First-principles data

Crystal	Symmetry	Method	Calculated energy band gap [eV]
Ba₂InO₃Cl	P4/nmm, no. 129	HSE	3.4